## rutile TiO2 with 1 Lu for Ti and 1 F for O in 16 formula units, lowest arrangement found, stress-free, space group Cm, the ideal rutile cell's axes a ≤ b
PBEsol on r²SCAN+rVV10 geometries results
remark: not checked against measurements; the rutile cell can't hold a distortion that may lower it
mean Born effective charge of Ti along a: 6.03 e
mean Born effective charge of Ti along b: 6.03 e
mean Born effective charge of Ti along c: 7.40 e
mean Born effective charge of Lu along a: 4.38 e
mean Born effective charge of Lu along b: 4.38 e
mean Born effective charge of Lu along c: 4.84 e